DFT results

formula & symmetry & case & theory & volume per atom [Å³ per atom] \\
\hline
Mn2Fe3Co3 & Pmm2 & - & MEAM (force field) & 11.7 \\
tungsten molybdenum rhenium selenide (W$_2$MoReSe$_8$) & Pm & under uniaxial strain of +2.4% in the [100] direction & PBE+D3(BJ) & 20.5 \\